Simulation summary

With r2SCAN, we obtain for LaPdIn (P-62m) an electronic DOS in a window of about ±0.2 eV centered on the Fermi energy of 0.733 states/eV per atom. Calculations on Hf3Mo3C2N4 (P-3m1) with PBEsol yield a volume per atom of 11 A^3/atom. With PBEsol, we obtain for Pd2AuAg (C2/m) (at 10 GPa) an electronic density of states at the Fermi level N(EF) of 0.549 states/eV per atom and a mean Fermi velocity ⟨vF⟩ of 5.537 10⁵ m/s. Calculations on Nb2Mo2CO3 (P3m1) with PBEsol yield a volume per atom of 11 A^3/atom.